First-principles data

[rev-vdW-DF2//r2SCAN+rVV10] α-SiO₂ (quartz) (101̄0) with 7.6 vicinal Si–OH per nm², etch step (*O)Si(OH)3 + H2O(g) + H2O(g) → *OH + H2O(g) + Si(OH)4(g) (H2O breaking the last Si-O back bond, with a second H2O as the proton's relay; once the site has reacted with 2 H2O), in-plane cell area of 1.31 nm² (remark: not checked against measurements; a better way to the gas may need less; other bonds change too): desorption energy of both gaseous products = 1.75 eV
[r2SCAN] HfO₂:Ba (Pca2₁, 6.25% cation-site substitution, 3.12% of O sites vacant for charge balance), epitaxial constraint: polar phase (001), biaxial strain 0%, orientation of lowest energy for this phase, 1 SQS, Hf₃₀Ba₂O₆₂ (remark: not checked against measurements): shortest edge of the pseudocubic cell = 5.030 Å, middle edge of the pseudocubic cell = 5.121 Å, longest edge of the pseudocubic cell = 5.295 Å